First-principles data

## CaHf2Pd3 in P4/mmm
r2SCAN meta-GGA results
interband ε2 (0.5 eV): 52
interband ε2 (0.75 eV): 33
interband ε2 (1 eV): 29
interband ε2 (1.25 eV): 16
interband ε2 (1.5 eV): 10
interband ε2 (2 eV): 10

## AgNaPuS3 in P2_1/m
r2SCAN meta-GGA results
sizes of spin moments (with spin-orbit coupling, Pu): 3.84 μB
net spin moment (with spin-orbit coupling): 3.86 μB per formula unit

## NiO4Rh in P2/m
r2SCAN+U results
magnetic moment: 0.04 μB/atom

## C14H10FNO2 in P-1
r2SCAN+rVV10 results
field gradient Vzz (N): -10.0 ×10²¹ V/m²
field gradient's asymmetry (N): 0.28
quadrupole coupling size (N): 4.95 MHz
highest NQR line (N): 4.06 MHz
field gradient Vzz (F): 27.2 ×10²¹ V/m²
field gradient's asymmetry (F): 0.12

## HfFe4Ni15 in P4/mmm
r2SCAN meta-GGA results
elastic constant (C11): 299 GPa
elastic constant (C12): 159 GPa
elastic constant (C13): 166 GPa
elastic constant (C33): 291 GPa
elastic constant (C44): 140 GPa
elastic constant (C66): 135 GPa

## Y2MnCrO6 in P21/c
r2SCAN+U results
mean spins with what they induce (Mn): 4 μB
mean spins with what they induce (Cr): 3 μB

## F5Mn6O7 in Cm
HSE06 hybrid DFT results
theoretical least direct gap: 3.00 eV

## C6Nb5Ta in C2/m
r2SCAN meta-GGA results
volume: 11.2 Å³/atom